Simulation summary

compound, case, method, remark, ΔBE(Al 2p3/2) vs. the substrate peak [eV], Al 2p3/2 BE shift from the substrate line (initial-state part only) [eV], ΔBE_final(Al 2p3/2) vs. substrate peak [eV]
amorphous Al₂O₃ with 7.2 F atoms/nm², "surface Al atom (bonded to F and 2 O, and to Cl of the adsorbate; 1.0 Å below the adsorbate-free surface's top heavy atom) beside intact adsorbed TaCl5, surface concentration Γ = 0.90 nm⁻²", r²SCAN ΔSCF on r²SCAN+rVV10 geometries, "its lab check passed, but had no case like this; one small patch, and a learned potential made the glass; the surface is metastable, as it has a lower form; a bond of the surface opens", -0.28, -0.52, 0.24